We ran r²SCAN+rVV10 on Rb3Pu3SnSe8 (space group R-3m) and found that its Rb-site V_zz is -5.03 ×10²¹ V/m², its (V_xx − V_yy)/V_zz at the Rb site is 0.27, its magnitude of C_Q(Rb) is 16.3 MHz, its highest ν_NQR(Rb) is 8.23 MHz, its Sn-site V_zz is -1.55 ×10²¹ V/m² and its (V_xx − V_yy)/V_zz at the Sn site is 0.00.

We ran r²SCAN+U on Ta3Mo(PO4)6 (space group R3) and found that its Mo-site V_zz is 0.46 ×10²¹ V/m², its (V_xx − V_yy)/V_zz at the Mo site is 0.00, its magnitude of C_Q(Mo) is 0.244 MHz and its highest ν_NQR(Mo) is 0.073 MHz.

We ran DFT-r2SCAN on La2Ir2In (space group Immm) and found that its La-site V_zz is -9.15 ×10²¹ V/m², its (V_xx − V_yy)/V_zz at the La site is 0.79, its magnitude of C_Q(La) is 45.6 MHz, its highest ν_NQR(La) is 9.11 MHz, its In-site V_zz is 17.5 ×10²¹ V/m² and its (V_xx − V_yy)/V_zz at the In site is 0.43.

When Ag2In2SeS3 (space group C2) is calculated with r²SCAN+rVV10, the Se-site V_zz is -17.0 ×10²¹ V/m² and the (V_xx − V_yy)/V_zz at the Se site is 0.63.